Simulation summary

BF$_{3}$ on amorphous Si$_{3}$N$_{4}$ bearing NH$_{2}$ and NH at 4.3 and 4.3 per nm², respectively, adsorbed without dissociation, 0.86/nm² by r2SCAN+rVV10 (remark: one small patch, and a learned potential made the glass; the surface is metastable, as it has a lower form) -> shortest bond from adsorbate B to surface N 1.63 Å, largest change in B-F bond length on adsorption 0.078 Å